Simulation summary

SnPI (Cm), +1.12% shear deformation between [010] and [001] by DFT-PBEsol => average electron effective mass 0.23 m_0
TiWTa<sub>4</sub>C<sub>6</sub> (C2/m), +2.4% biaxial strain parallel to (100), zero out-of-plane strain by PET-MAD-S 1.6 (machine-learned potential) => E<sub>strain</sub> 21.80 meV per atom, avg. in-plane stress (+ = tension) 12.79 GPa
PtRh (R-3m), (10-10) biaxial strain, ε = -1.5% by DFT-PBEsol => computed E<sub>g</sub> 0.00 eV
MoHfTi<sub>2</sub>C<sub>4</sub> (C2/m) by DFT-r2SCAN => mean atomic volume 10.7 Å3/atom
Zr<sub>2</sub>HfSr<sub>3</sub>O<sub>9</sub> (P4/mmm) by MACE-MPA-0 (machine-learned potential) => E<sub>f</sub> -3.41 eV/atom
Fe2CoNi (R-3m) by DFT-r2SCAN => average DOS within approximately ±0.2 eV of the Fermi level 0.864 states/eV per atom, mean Fermi velocity ⟨v<sub>F</sub>⟩ 3.278 10⁵ m/s, spin polarization ratio near the Fermi energy -70.57 %, highest spin moment of any atom 2.786 μ_B
SiGe (R-3m), (11-20) biaxial strain, ε = -0.5% by GFN1-xTB (tight binding) => mean atomic volume 23.0 Å3/atom
In<sub>5</sub>P<sub>3</sub>As<sub>2</sub> (R3m), under uniaxial strain of +0.5% in the [0001] direction by GFN1-xTB (tight binding) => E<sub>strain</sub> 0.151 meV per atom, axial stress under uniaxial loading (tensile positive) 0.362 GPa
Zn<sub>6</sub>Cd<sub>2</sub>S<sub>7</sub>Se (Cm), (010) biaxial strain, ε = -0.75% by DFT-PBEsol => computed minimum vertical band gap 1.471 eV
Zn<sub>3</sub>Mn<sub>2</sub>Ba (Cmcm) by DFT-PBE => unit-cell parameter a 10.92 Å, b 8.507 Å, unit-cell parameter c 5.309 Å
silver tellurite (C2/m), under uniaxial strain of -3% in the [100] direction by DFT-PBEsol => average electron effective mass 1.11 m_0
V<sub>4</sub>CN<sub>3</sub> (Cmmm) by DFT-r2SCAN => E<sub>f</sub> -1.03 eV/atom
stannite copper cadmium tin selenide by DFT-PBE => unit-cell parameter a 5.922 Å, unit-cell parameter c 11.61 Å, calculated density 5.498 g/cm³, average nearest-neighbour interatomic distance 2.499 Å; vs measured: a = 5.834 Å (tetragonal), density 5.75 g/cm³ (tetragonal)
BST50 (P4mm), (001) biaxial strain, ε = -1.5% by rSCAN => mean atomic volume 12.3 Å3/atom
Al<sub>3</sub>AsSb<sub>2</sub> (Imm2) by DFT-PBEsol => E<sub>f</sub> -0.20 eV/atom
GeSb<sub>2</sub>S<sub>4</sub> (R3m), (0001) biaxial strain, ε = -1.5% by rev-vdW-DF2 => strain perpendicular to the (0001) plane 1.744 %